First-principles data

r²SCAN run on ScCo3B (space group Pm-3m) (remark: the magnetic order is undecided) finished: maximum local magnetic moment = 0.55 Bohr magnetons, spontaneous magnetization = 0.23 T, absolute value of the spin polarization at EF = 71 %, E(lowest non-FM order) − E(FM) = 1 meV per magnetic atom
r²SCAN run on Ni2La3Ge2As (space group R-3m) (remark: the magnetic order is undecided) finished: maximum local magnetic moment = 0.19 Bohr magnetons, spontaneous magnetization = 0.03 T, absolute value of the spin polarization at EF = 50 %, E(lowest non-FM order) − E(FM) = 3.3 meV per magnetic atom
r²SCAN run on shandite-type Sn2Rh3S2 (remark: the magnetic order is undecided) finished: maximum local magnetic moment = 0.15 Bohr magnetons, spontaneous magnetization = 0.05 T, absolute value of the spin polarization at EF = 5 %, E(lowest non-FM order) − E(FM) = 3 meV per magnetic atom
r2SCAN+U run on Ni3LiO4 (space group Cmmm) (remark: the magnetic order is undecided) finished: maximum local magnetic moment = 1.67 Bohr magnetons, spontaneous magnetization = 0.17 T, absolute value of the spin polarization at EF = 99 %, E(lowest non-FM order) − E(FM) = -47 meV per magnetic atom